First-principles data

[r2SCAN on r2SCAN+rVV10 geometries] reduced-density amorphous SiO₂, one HF molecule (remark: not checked against measurements; the glass is a bond-switching model): solution energy at the most stable site (relative to the free gas, negative if bound, median of 5 cells) = -0.37 eV